Calculated properties

Calculations on the reaction [C5H7O2]* + Ru(PhEt)(Et-chd) → [C5H7O2]Ru(PhEt)* + Et-chd (Ru(PhEt)(Et-chd) = (1-ethyl-1,4-cyclohexadiene)(ethylbenzene)ruthenium) at a full inhibitor layer of acetylacetone (enol) (bound by Hacac → C5H7O2* + ½ H2; 2.7 per nm²), less one molecule per cell, on clean (111) facet of Cu (supercell area of 1.48 nm²) with r2SCAN+rVV10 (remark: not checked against measurements) yield a ΔE_rxn (separated reactants → separated products) of -0.39 eV. Calculations on the reaction ZrCp(NMe2)3 → Zr(C5H5)(NMe2)2* + NMe2* (ZrCp(NMe2)3 = (cyclopentadienyl)tris(dimethylamido)zirconium) at a full inhibitor layer of butanethiol (bound by BuSH → C4H9S* + ½ H2; 5.6 per nm²) on bare TiN(100) (1.78 nm² cell) with optB88-vdW//r2SCAN+rVV10 (remark: not checked against measurements; a surface atom is drawn up, over an unknown barrier; from a constrained structure, not a true saddle; its electronic state is in doubt; the inhibitors move aside, over an unknown barrier; the reference layer relaxed to a lower form) yield a saddle-point energy relative to the isolated reactants of 5.35 eV, an activation energy from the adsorbed state of 6.11 eV and a TS energy on the inhibited surface relative to that on the uninhibited surface, each at its best site of 6.78 eV. With r2SCAN+rVV10, we obtain for the reaction Hf(NMe2)4 → Hf(NMe2)3* + NMe2* (Hf(NMe2)4 = tetrakis(dimethylamido)hafnium) at a full inhibitor layer of (dimethylamino)dimethyl(3,3,3-trifluoropropyl)silane (bound by SiMe2(C2H4CF3)(NMe2) → SiC6H13NF3* + CH3*; 1.3 per nm²) on bare W(110) (1.48 nm² cell) (remark: an unconfirmed saddle; the inhibitors move aside, over an unknown barrier) a Bader charge on the reacting W atom in the transition state of 0.32 e, a Bader charge on the reacting Hf atom in the transition state of 2.24 e and a Bader charge on the reacting N atom in the transition state of -1.23 e. With r2SCAN+rVV10, we obtain for trichloro(cyclopentadienyl)hafnium adsorbed on a full inhibitor layer of butanethiol (bound by BuSH + OH* → C4H9S* + H2O; 3.3 per nm²), less one molecule per cell, on amorphous HfO2 surface with an OH density of 6.7 nm⁻² (supercell area of 1.19 nm²) (remark: not checked against measurements; one patch of a glass that a learned potential made) an adsorption energy for molecular (undissociated) adsorption, negative if favorable of -1.49 eV.